Simulation summary

crystal, symmetry, system, theory, result
LiLa12Ag3Ge4S28, P3, (10-10) surface, DFT (r2SCAN), γ_surf 0.7 J/m2
TiTaC, "P3m1, No. 156", -, DFT (r2SCAN), heat of formation -0.7 eV per atom
Hf3Se2, I4/mmm, (001) surface, rev-vdW-DF2, WF 4.2 eV
Bi8In4CrNb3O28, "P1, No. 1", -, DFT (r2SCAN), K0 84 GPa